Simulation summary

We ran N12 on AuAgNa2Te2 [P-6m2, hexagonal] and found that its DOS within ~0.2 eV of E_F is 0.029 states/eV per atom, its G_Hill is 11.60 GPa, its Young's modulus E in the Hill approximation is 31.02 GPa, its single-crystal elastic constant C11 is 89.19 GPa, its single-crystal elastic constant C12 is 60.16 GPa and its single-crystal elastic constant C13 is 11.44 GPa.